{"compound": "VCsS3", "space_group": "#2", "system": "barium at the cesium position, dopant: Ba, 16.7%", "method": "PBEsol+DMFT", "largest paramagnetic-state d-shell local moment at long times [Bohr magnetons]": 0.790, "largest instantaneous d-electron local moment [Bohr magnetons]": 1.899}